Computed values

Q: What does r2SCAN+rVV10 give for a slab of hexagonal wurtzite Al0.75Sc0.25N(0001) in contact on both sides with the (0001) surface of short-circuited cobalt electrodes (8 cation planes thick, ordered alloy with zigzag chains of the rarer cation, hcp Co strained to fit the film, abrupt single-domain model) (remark: this method missed its lab check; an electrode reconstructed; includes any change in the interface's bonding)?
A: The Δφ_Bn on switching P from pointing toward the electrode to pointing away from it is -0.34 eV, the change in electron barrier height on polarisation reversal (away from the electrode minus towards it, rescaled to a thick film) is -0.34 eV and the effective charge-screening length l_eff is -0.013 Å.

Task: estimate the PBEsol on r2SCAN+rVV10 geometries result for a ferroelectric o-phase (Pca21) Hf0.5Zr0.5O2 (001) layer between two grounded Mo (110) contacts (8 cation planes thick, ordered alloy, bcc Mo strained to fit the film, abrupt single-domain model, polarization counted from cubic fluorite, with 1/2 O added for each outermost cation at its top interface, at the top electrode) (remark: the same calculation in r2SCAN+rVV10 missed its lab check; includes any change in the interface's bonding).
Answer: Δφ_Bn on switching P from pointing toward the electrode to pointing away from it -0.08 eV